Task: estimate the WC+SOC result for a film with its surfaces parallel to the (001) planes of Au2Al (about 11 Å thick, with Ag for the outermost Au).
Answer: DOS within ~0.2 eV of EF 0.260 states/eV per atom